Computed values

| Compound | System | Functional | Remark | Energy of the crystal that it was cut from relative to the bulk monoclinic (P21/c) phase [meV per cation] |
|---|---|---|---|---|
| a free-standing (100) film of 6 cation layers cut from non-polar orthorhombic (Pbcn) ZrO2 | indexed on a 5.0 × 5.6 × 5.2 Å cell, with 1 × (O replaced by NH) on each face per 29 Å² cell | PBEsol on r2SCAN+rVV10 geometries | not checked against measurements | 159.5 |
| freestanding (011)-oriented nonpolar Pbcn Hf0.5Zr0.5O2 thin film with a thickness of 8 cation layers | indices defined for lattice constants 4.9, 5.7, 5.2 Å, hafnium and zirconium occupying alternate planes, double-sided adsorption with 2 H2O per side in a 38 Å² cell | r2SCAN on r2SCAN+rVV10 geometries | not checked against measurements | 107.4 |